{"compound": "antimony interstitial in amorphous Ta36Si14N50", "system": "relaxed from the largest voids, site-averaged", "method": "RPBE on r2SCAN geometries", "remark": "not checked against measurements; a learned potential made the glass; the glass settled further at some sites", "formation energy with μ_Sb = E(bulk Sb) [eV]": 2.28}
{"compound": "bare Au(111) surface", "system": "ordered monolayer of the thiol C12H10S (R-SH → RS* + ½ H2, R = biphenyl-4-yl), coverage 3.43 molecules nm⁻², 1 per surface cell", "method": "rev-vdW-DF2", "remark": "this kind of calculation missed its lab check; without the metal adatoms that real thiolates bind; such tilts were far too large; without the herringbone reconstruction", "chain tilt angle from the surface normal [degrees]": 45}
{"compound": "BaPb3", "space_group": "R-3m, no. 166", "system": "crystal structure from r2SCAN", "method": "DFT-r2SCAN", "Fermi velocity averaged over the Fermi surface [×10⁵ m/s]": 7.18}
{"compound": "the reaction Si2H6* → SiH3SiH2* + H* on Mo/Si-terminated tetragonal MoSi2(110)", "method": "optB88-vdW//rev-vdW-DF2", "remark": "the same calculation in rev-vdW-DF2 missed its lab check; an adsorbate has partly split; it probably has a faster way to split", "intrinsic activation energy of the surface step, from the adsorbed reactant [eV]": 0.78}